At the DFT (PBEsol) level, orthorhombic CoCuGe<sub>2</sub> (Pmn2<sub>1</sub>) (remark: without LO-TO splitting) shows a top zone-centre optical mode of 271 cm^-1.

According to PET-OMat-S (machine-learned potential), monoclinic AlAs<sub>3</sub>In<sub>5</sub>P<sub>3</sub> (Cm) has a Hill-averaged shear modulus G<sub>H</sub> of 29.65 GPa, an isotropic Young's modulus in the Voigt–Reuss–Hill (VRH) scheme of 75.56 GPa, a Γ-point frequency of the computational cell's topmost phonon branch of 343.3 cm^-1, an energy relative to the composition-weighted average of In<sub>2</sub>PAs and Al<sub>2</sub>PAs in their Cm forms of 16.57 meV/atom, a ν<sub>VRH</sub> of 0.274 and a Vickers hardness (empirical model) of 4.477 GPa.

At the r2SCAN meta-GGA level, Bi4Se3SI4 (Pm) shows an avg. distance from S to its 3 NNs of 2.716 Å and an avg. distance from Se to its 3 NNs of 2.822 Å.

At the DFT (PBE) level, triclinic AlGa<sub>4</sub>In<sub>2</sub>O<sub>12</sub>Sc (P1) (remark: doubtful: it includes the strain energy of another functional's geometry) shows an E<sub>form</sub> of -2.0 eV per atom.